{"formula": "TiTaW2", "sg": "No. 99", "xc": "PBE", "formation enthalpy [eV atom⁻¹]": -0.01}